YGeS [I4/mmm]
functional: GGA-PBEsol
calculated band gap E_g: 0.00 eV

NaMoF6 [Fm-3m], (001) surface, 12.5 Å film
functional: r²SCAN
remark: doubtful: the run may have ended in a false, metastable or unconverged electronic or spin state
density of states within about 0.2 eV of the Fermi energy: 0.374 states/eV per atom
degree of spin polarisation around E_F: 100 %
highest spin moment of any atom: 0.927 Bohr magnetons

La7Bi3N2 [I4/mmm], Bi_La^0 center (site 1 of 3), 24-atom supercell, referenced to the pure elements
functional: HSE
remark: doubtful: it includes the strain energy of another functional's geometry
formation energy E_f: 0.15 eV

Sb2SSe2 [C2/m]
functional: r²SCAN+D3(BJ)
a: 6.894 Å
lattice parameter b: 3.977 Å
lattice parameter c: 9.795 Å
crystal density: 5.515 g/cm3
mean NN distance: 2.800 Å
average bond length from Sb to its 6 closest atoms: 2.835 Å